Computed values

Formula  Symmetry  Method  Remark  Energy of mixing ΔE_mix (reference states: In2Si2O7 and Sc2Si2O7, both in space group Fd-3m) [meV atom⁻¹]
ScIn3Si4O14  R-3m, No. 166  DFT (PBEsol)  doubtful: the cell and its end members may not have kept one structure  8.001